Calculated properties

Task: estimate the MS2 result for a two-dimensional crystal of HfSSe (#11) (thickness of 2 layers).
Answer: electron affinity χ 5.10 eV

Task: estimate the HSEsol result for a sheet of Bi2SbGaTe6 (Pm) (2 layers) (remark: doubtful: this k-mesh is coarse for a metal).
Answer: electron affinity χ 4.87 eV

Task: estimate the HSE06 hybrid DFT result for SnSr2S3 (1 0 0) (#15) (d_slab = 12.6 Å).
Answer: electron affinity χ 1.43 eV

Q: What does HSE06 hybrid DFT give for AuK5P2 (11-20) (#166) (d_slab = 13.9 Å)?
A: The electron affinity χ is 1.94 eV.

Task: estimate the GGA-PBEsol result for Li2BrI (0 1 0) (#8) (d_slab = 10.8 Å).
Answer: electron affinity χ 2.15 eV

Q: What does HSEsol give for a (11-20)-oriented surface of tristrontium dibismuthide (Sr3Bi2) (#164) (d_slab = 8.4 Å)?
A: The electron affinity χ is 3.08 eV.

Q: What does HSEsol give for GdRbTe4 (1 0 0) (#125) (d_slab = 13.5 Å)?
A: The electron affinity χ is 3.51 eV.

Q: What does r²SCAN+rVV10 give for a two-dimensional crystal of NbO2I (#62) (1-layer)?
A: The electron affinity χ is 4.78 eV.

Task: estimate the HSE06 hybrid DFT result for Al3Ga2AsSb4 (0 1 0) (#8) (d_slab = 8.6 Å).
Answer: electron affinity χ 3.88 eV

Q: What does DFT-LDA give for the (100) surface of AgTaO3 (P4/mbm) (11.0 Å film)?
A: The electron affinity χ is 4.42 eV.

Task: estimate the HSE06 hybrid DFT result for the (100) surface of Cd2STe (Pmn21) (8.7 Å film).
Answer: electron affinity χ 3.76 eV

Q: What does TASK give for SnCdRb2Cl6 (10-10) (#148) (d_slab = 8.7 Å)?
A: The electron affinity χ is 2.34 eV.

Q: What does HISS give for MnYCsBr6 (11-20) (#149) (d_slab = 3.5 Å)?
A: The electron affinity χ is 2.25 eV.

Q: What does HSE06 hybrid DFT give for a (0 1 0)-oriented surface of europium dichloride (EuCl2) (#62) (d_slab = 6.6 Å)?
A: The electron affinity χ is 2.41 eV.

Task: estimate the WC result for AlInCu2S4 (1 0 0) (#121) (d_slab = 8.1 Å).
Answer: electron affinity χ 4.08 eV

Task: estimate the GGA-PBEsol result for the (100) surface of LiCl (P42/mnm) (13.1 Å film).
Answer: electron affinity χ 1.84 eV

Q: What does mBEEF give for a (010) film of CaZrO3 (about 10 Å thick (on the ordered crystal's own axes))?
A: The electron affinity χ is 1.51 eV.

Q: What does PBEsol+D3 give for a two-dimensional crystal of germanium phosphide (GeP) (#160) (thickness of 4 layers) (remark: doubtful)?
A: The electron affinity χ is 4.71 eV.

Q: What does HSE12s give for ZrHf2SiC4 (11-20) (#156) (d_slab = 5.2 Å)?
A: The electron affinity χ is 2.82 eV.

Q: What does HISS give for a neutral Se antisite on the Te site (Se_Te) (site 1 of 3) in a sheet of Ga5InTe3Se3 (supercell of 36 atoms)?
A: The electron affinity χ is 3.36 eV.

Task: estimate the r²SCAN+D3(BJ) result for a two-dimensional crystal of ZrTeHI (#160) (1-layer) (remark: doubtful).
Answer: electron affinity χ 2.74 eV

When AlAs (F-43m) is measured, the electron affinity is 3.5 eV (300 K).
Q: What does GGA-PBEsol give for zinc-blende aluminum arsenide (1 1 0) (d_slab = 8.0 Å)?
A: The electron affinity χ is 4.35 eV.

Task: estimate the HISS result for a substitutional Cu impurity at the Pt site (Cu_Pt) (next to 6 S) in a sheet of Pt3SeS5 (substituted fraction x = 1/9) (remark: doubtful).
Answer: electron affinity χ 5.76 eV

Q: What does HSE06 hybrid DFT give for Zn2HgS2Se (11-20) (#156) (d_slab = 7.9 Å)?
A: The electron affinity χ is 3.98 eV.